Computed values

When tetrakis(dimethylamido)molybdenum adsorbed on Si(100)-(2×1), with one H on each dimer atom (1.18 nm² cell) is calculated with r2SCAN+rVV10 (remark: an electron probably moves on adsorption), the shortest adsorbate–surface H–Si distance (H of the adsorbate, Si of the surface) is 3.08 Å.
We ran r2SCAN+rVV10 on tricarbonyl(trimethylenemethane)ruthenium adsorbed on a full inhibitor layer of butanoic acid (bound by nPrCOOH + OH* → C4H7O2* + H2O; 0.7 per nm²) on methylated amorphous SiO2 as a model for SiOCH, with 2.8 Si–CH3 nm⁻² and 1.4 OH nm⁻² (in-plane cell area 1.45 nm²) (remark: one patch of a glass that a learned potential made; the slab may have a lower form) and found that its shortest adsorbate–surface H–Si distance (H of the adsorbate, Si of the surface) is 2.94 Å, its height of the precursor's Ru relative to the undisturbed layer's topmost non-H atom is 1.0 Å and its adsorbate net charge from Bader analysis is -0.01 e.